Formula & Symmetry & Method & MLIP-relaxed volume (no DFT relaxation) [A^3/atom] & Formation energy from a machine-learning potential on its own relaxed structure without DFT relaxation [eV atom⁻¹] & ML-potential decomposition energy (negative if stable, structure relaxed by the potential and not by DFT) [meV/atom] \\
\hline
Re4BeB4 & C2/m, No. 12 & a learned potential, on a structure that the potential relaxed and DFT didn't & 9.68 & -0.117 & 243 \\
Lu6Nb3C8 & P-31m, No. 162 & a learned potential, on a structure that the potential relaxed and DFT didn't & 13.92 & -0.590 & 41 \\
SnICl & Pca21 & a learned potential, on a structure that the potential relaxed and DFT didn't & 31.60 & -0.845 & 24 \\
NaSr5Si2F & I4/mcm, No. 140 & a learned potential, on a structure that the potential relaxed and DFT didn't & 32.91 & -0.887 & 108 \\